Computed values

| formula | space group | case | theory | remark | result |
|---|---|---|---|---|---|
| Pd7Ta | I4/mmm, No. 139 | +1.5% biaxial strain in the (110) plane | SevenNet-0 (machine-learned potential) | - | energy relative to the unstrained cell 4.543 meV/atom; mean in-plane stress, positive in tension 3.051 GPa |
| TmMn2Ge2 | I4/mmm | +1.5% biaxial strain in the (110) plane | SevenNet-0 (machine-learned potential) | - | energy relative to the unstrained cell 4.564 meV/atom; mean in-plane stress, positive in tension 2.882 GPa |
| zinc blende beryllium selenide | F-43m, No. 216 | -1% biaxial strain in the (111) plane | GFN1-xTB (tight binding) | - | energy relative to the unstrained cell 2.447 meV/atom; mean in-plane stress, positive in tension -2.369 GPa |
| eta-AuSn4 | Ccce | +3% shear strain between [010] and [001] | PBEsol | doubtful | energy relative to the unstrained cell 0.349 meV/atom |
| D022 Pt3V | I4/mmm, No. 139 | -3% uniaxial strain along [001], other dimensions held | MEAM (force field) | - | energy relative to the unstrained cell 20.56 meV/atom; uniaxial stress, positive in tension -15.84 GPa |
| SnPbTeSe | Pmm2, No. 25 | -1.5% uniaxial strain along [100], other dimensions held | PBEsol | - | energy relative to the unstrained cell 1.741 meV/atom; uniaxial stress, positive in tension -1.162 GPa |
| trititanium aluminide (Ti3Al) | P6_3/mmc, No. 194 | -1% biaxial strain in the (11-20) plane | r2SCAN | - | energy relative to the unstrained cell 2.306 meV/atom; mean in-plane stress, positive in tension -2.307 GPa |
| 21H-carborundum | P3m1, No. 156 | -3% biaxial strain in the (0001) plane | PET-OMAD-S (machine-learned potential) | - | energy relative to the unstrained cell 35.02 meV/atom; mean in-plane stress, positive in tension -19.03 GPa |
| ZnCd5S3Se3 | P3m1, No. 156 | -2.25% biaxial strain in the (10-10) plane, other dimensions held | MACE-MPA-0 (machine-learned potential) | - | energy relative to the unstrained cell 9.428 meV/atom; mean in-plane stress, positive in tension -2.602 GPa |
| Al3Cu2 | P-3m1, No. 164 | +0.8% uniaxial strain along [1-100] | EAM (force field) | - | energy relative to the unstrained cell 0.741 meV/atom; uniaxial stress, positive in tension 2.214 GPa |
| rock salt cadmium monoxide | - | +2.25% uniaxial strain along [001] | r2SCAN | - | energy relative to the unstrained cell 2.721 meV/atom; uniaxial stress, positive in tension 2.995 GPa |
| CoV11 | Immm, No. 71 | -2.4% uniaxial strain along [001] | MEAM (force field) | - | energy relative to the unstrained cell 3.430 meV/atom; uniaxial stress, positive in tension -3.372 GPa |
| BAl6P2As5 | Imm2, No. 44 | +1% biaxial strain in the (001) plane | PET-MAD-S 1.6+D3(BJ) (machine-learned potential) | - | energy relative to the unstrained cell 1.636 meV/atom; mean in-plane stress, positive in tension 1.250 GPa |
| chalcopyrite zinc silicon diarsenide | I-42d, No. 122 | -3.6% biaxial strain in the (110) plane | PET-OMat-S+D3(BJ) (machine-learned potential) | - | energy relative to the unstrained cell 26.63 meV/atom; mean in-plane stress, positive in tension -5.499 GPa |
| Sc3O | P6322 | +0.5% biaxial strain in the (0001) plane | PET-OMAD-S (machine-learned potential) | - | energy relative to the unstrained cell 0.467 meV/atom; mean in-plane stress, positive in tension 0.869 GPa |
| Zr2PtS6 | P-31m | +1% biaxial strain in the (0001) plane | vdW-DF3-opt1 | - | energy relative to the unstrained cell 1.533 meV/atom; mean in-plane stress, positive in tension 1.203 GPa |
| FeTi2Si2 | C2/m | -1% biaxial strain in the (001) plane | PET-OMat-S (machine-learned potential) | - | energy relative to the unstrained cell 2.797 meV/atom; mean in-plane stress, positive in tension -3.183 GPa |
| SnGe4SiN8 | Pm | +1.8% shear strain between [100] and [010] | r2SCAN | - | energy relative to the unstrained cell 0.689 meV/atom; shear stress 0.960 GPa |
| UNi5 | F-43m | +3% biaxial strain in the (001) plane, other dimensions held | MACE-MPA-0 (machine-learned potential) | - | energy relative to the unstrained cell 24.36 meV/atom; mean in-plane stress, positive in tension 9.413 GPa |
| Al4AgMgBa2 | C2/m, No. 12 | +0.8% uniaxial strain along [010] | PET-OMat-S (machine-learned potential) | - | energy relative to the unstrained cell 0.272 meV/atom; uniaxial stress, positive in tension 0.390 GPa |
| Al4Ag5 | P-1, No. 2 | +1.5% uniaxial strain along [001] | SevenNet-0 (machine-learned potential) | - | energy relative to the unstrained cell 0.552 meV/atom; uniaxial stress, positive in tension 0.688 GPa |
| MoTi3N4 | R-3m, No. 166 | +1% biaxial strain in the (0001) plane | MACE-MPA-0 (machine-learned potential) | - | energy relative to the unstrained cell 2.043 meV/atom; mean in-plane stress, positive in tension 3.338 GPa |
| carbonyl sulphide (COS) | R3m, No. 160 | -1% biaxial strain in the (10-10) plane | LDA | - | energy relative to the unstrained cell 0.648 meV/atom; mean in-plane stress, positive in tension -0.391 GPa |
| ordered W0.5Mo0.5O3 | R3m, No. 160 | -1.5% biaxial strain in the (0001) plane | r2SCAN | - | energy relative to the unstrained cell 5.184 meV/atom; mean in-plane stress, positive in tension -3.744 GPa |